Computed values

We ran r2SCAN+rVV10 on Ag8Hg16In7TcSe32 (P1) and found that its modulus of elasticity in shear is 11 GPa and its Young modulus is 31 GPa.
We ran a hydrogen-like model (on r2SCAN's band mass) on an Al interstitial defect (Al(i)) in Sr2Ga2O5 (Pbca, No. 61) (remark: a hydrogen-like estimate) and found that its E_C − E_D is 0.04 eV.
When LiCa2FeN2 (P42/mnm, No. 136) is calculated with DFT-r2SCAN, the E_f is -0.8 eV/atom.
We ran DFT-r2SCAN on V6CN2 (P-31m) and found that its theoretical density is 6.08 g/cm^3, its decomposition energy (negative if stable) is 0 meV per atom, its cohesive energy (E_coh) is 5.95 eV/atom and its electronic DOS g(E_F) is 0.49 per eV per atom.
We ran DFT-r2SCAN on a Ca3MgTi8F40(100) slab (Cm, No. 8) and found that its specific surface energy is 0.2 J/m2.
When ScSbTe3 (R3m, No. 160) is calculated with r2SCAN+rVV10, the E_f is -0.8 eV/atom.
We ran DFT-r2SCAN on NiPt2Zn (P4/mmm) and found that its E_f is -0.4 eV/atom.
When fcc Al is calculated with DFT-r2SCAN, the average surface energy γ_avg of the Wulff particle is 0.995 J/m2, the flatness of the Wulff polyhedron is 1, the elongation ratio of the Wulff shape is 1, the equilibrium morphology sphericity is 0.94 and the ΔE_f (5 nm particle) is 0.128 eV/atom. In the lab, Al (Fm-3m) shows a mean surface energy of 0.98 J/m² (crystal-vapor).